* triclinic WMo3Zr2O16 (space group P1): TPSS theoretical bandgap energy 3.12 eV
* monoclinic AlCoCl6 (space group C2): HSE06 theoretical bandgap energy 3.39 eV
* trigonal AcLi2NaP2 (space group P-3m1), +0.8% uniaxial strain along [0001]: HSE12 theoretical bandgap energy 1.69 eV
* monoclinic Nb4Li4SO7 (space group Cm): BEEF-vdW theoretical bandgap energy 1.44 eV